At the DFT (r2SCAN) level, nitrogen replacing O at the (011) twin boundary in monoclinic HfO₂ (substituting for O 3.4 Å from the boundary plane, charge state -1, 1 solute per 1.13 nm²) (remark: not checked against measurements; no finite-size charge correction; the two grains differ in potential) shows an E_seg vs. substitutional solute in bulk HfO₂ (E_seg < 0: segregation favored) of -0.49 eV.